{"compound": "rhombohedral Cu3Mg16O19", "space_group": "R-3", "method": "r2SCAN+U", "compression modulus [GPa]": 168}
{"compound": "hexagonal CoBe4Si", "space_group": "P-6m2", "system": "element: Si", "method": "DFT-r2SCAN", "surface energy for the energetically favored orientation and termination [J m⁻²]": 0.79, "work function Φ for the most stable facet and termination [eV]": 4.41, "Si fraction of the lowest-energy surface in top view [%]": 41}
{"compound": "trigonal Mg10(CN2)9BrCl", "space_group": "P3m1", "method": "r2SCAN+rVV10", "magnetic moment [Bohr magnetons per atom]": 0.0}
{"compound": "tetragonal Pb2ZrO4", "space_group": "P4_2/mbc", "method": "a calculation of effective masses (r2SCAN on HSE06's structure, without spin-orbit coupling)", "energy of the lowest opposite-spin conduction state above the conduction band minimum [eV]": 0.00, "splitting between the lowest and next conduction bands at the conduction band minimum [eV]": 0.62, "smallest separation ΔE_min to the next band for near-edge hole states [eV]": 0.00, "minimum eigenvalue of the hole effective-mass tensor [m_e]": 1.43, "largest principal effective mass of holes [m_e]": 1.45, "energy separation between the VBM and the opposite-spin valence band edge [eV]": 0.00}
{"compound": "BiSbClF7", "space_group": "P-1", "method": "DFT-HSE06", "E_form [eV atom⁻¹]": -2.2}
{"compound": "orthorhombic Si2AsH4", "space_group": "Fddd", "method": "DFT-r2SCAN", "crystal density [g/cc]": 1.03, "formation energy with respect to competing phases [meV atom⁻¹]": 28, "cohesive energy [eV atom⁻¹]": 3.09}
{"compound": "tetragonal Lu2UO6", "space_group": "P4_2/mnm", "method": "DFT-r2SCAN", "magnetic moment [Bohr magnetons per atom]": 0.0}
{"compound": "orthorhombic Pd43Se6", "space_group": "Cmm2", "method": "r2SCAN+rVV10", "remark": "the magnetic order is undecided", "magnetic moment [Bohr magnetons per atom]": 0.2}
{"compound": "ilmenite-type KSbO3", "method": "DFT-r2SCAN", "magnetic moment [Bohr magnetons per atom]": 0.0}
{"compound": "AlZrF7", "space_group": "P21/c", "method": "DFT-HSE06", "theoretical energy gap [eV]": 8.1}
{"compound": "tetragonal TiGeSb", "space_group": "P4/nmm", "system": "(001) surface plane, slab: large", "method": "RPBE", "E_ads(Cl) from RPBE [eV]": -0.46}
{"compound": "monoclinic ordered Hf0.5Zr0.5O2", "space_group": "P2/c", "method": "DFT-r2SCAN", "crystal density [g/cc]": 6.51, "formation energy with respect to competing phases [meV atom⁻¹]": 42, "cohesive energy [eV atom⁻¹]": 7.63}
{"compound": "PbCu6MnW8O32", "space_group": "P1", "method": "r2SCAN+U", "max. atomic moment [Bohr magnetons]": 4.22, "magnetic polarization J [T]": 0.00, "lowest energy among non-FM spin configurations, referenced to FM [meV per magnetic atom]": -7}
{"compound": "gamma′-V2O5", "method": "r2SCAN+U", "magnetic moment [Bohr magnetons per atom]": 0.0}
{"compound": "triclinic La5Al3Ti3O18", "space_group": "P-1", "method": "DFT-HSE06", "E_form [eV atom⁻¹]": -3.4}
{"compound": "fresnoite-type Ba2TiGe2O8", "space_group": "P4bm", "method": "DFT-r2SCAN", "E_form [eV atom⁻¹]": -2.7}
{"compound": "rhombohedral Cu6Mg3As4S12", "space_group": "R3", "method": "DFT-HSE06", "E_form [eV atom⁻¹]": -0.6}
{"compound": "NbZnAl2", "space_group": "I-4m2", "method": "DFT-r2SCAN", "mean atomic volume [Å3/atom]": 16}
{"compound": "orthorhombic ScZrCo2Si2", "space_group": "Pmc2_1", "method": "DFT-r2SCAN", "compression modulus [GPa]": 146}
{"compound": "monoclinic BaCa11Si4Se10", "space_group": "P2_1/m", "method": "DFT-r2SCAN", "magnetic moment [Bohr magnetons per atom]": 0.0}
{"compound": "orthorhombic NiIn4", "space_group": "Cmce", "system": "(001) surface plane, no spin", "method": "r2SCAN+rVV10", "surface energy [J m⁻²]": 0.7}
{"compound": "tetragonal Li3Cd2Zn2NbS8", "space_group": "P-4", "method": "DFT-r2SCAN", "E_form [eV atom⁻¹]": -1.1}
{"compound": "CsLa5Al2N2", "space_group": "P4/mmm", "method": "DFT-r2SCAN", "E_form [eV atom⁻¹]": -0.6}
{"compound": "Cd4ZnTe5", "space_group": "R3m", "method": "HSE06+D3", "mean atomic volume [Å3/atom]": 32}
{"compound": "tetragonal HfZr2Sn", "space_group": "P4_2/n", "method": "a learned potential, on a structure that the potential relaxed and DFT didn't", "MLIP-relaxed volume (no DFT relaxation) [Å3/atom]": 22.76, "E_f (MLIP energy and geometry, not DFT-relaxed) [eV atom⁻¹]": -0.358, "energy relative to competing phases from a machine-learning potential, on a geometry optimized with the potential but not with DFT [meV atom⁻¹]": 94}
{"compound": "hexagonal ZnSi2CN2", "space_group": "P6_3mc", "method": "DFT-r2SCAN", "ε_∞ (r2SCAN)": 5.34}
{"compound": "monoclinic Li3Hf9Ni3Pd5PtAl3Sn6", "space_group": "Cm", "method": "DFT-r2SCAN", "mean atomic volume [Å3/atom]": 18}
{"compound": "rhombohedral WO3", "space_group": "R3c", "system": "(01-12) surface plane", "method": "DFT-r2SCAN", "surface energy [J m⁻²]": 0.5}
{"compound": "Sr3YbO4", "space_group": "Pm-3m", "method": "DFT-r2SCAN", "shear modulus [GPa]": 66, "elastic modulus [GPa]": 162}
{"compound": "hexagonal TiB2", "system": "(11-22) surface plane", "method": "DFT-r2SCAN", "surface energy [J m⁻²]": 3.4}
{"compound": "monoclinic PrClF2", "space_group": "P2_1/m", "system": "ion: F, by: vacancy, directions: 1", "method": "r2SCAN (on a learned potential's structures, which DFT didn't relax again where its forces were small, with any size correction from that potential's own relaxations)", "F vacancy migration barrier along the lowest-energy path [eV]": 0.08}
{"compound": "PdRuO4", "space_group": "Cmmm", "system": "(100) surface", "method": "RPBE", "OH adsorption energy (RPBE) [eV]": 1.17}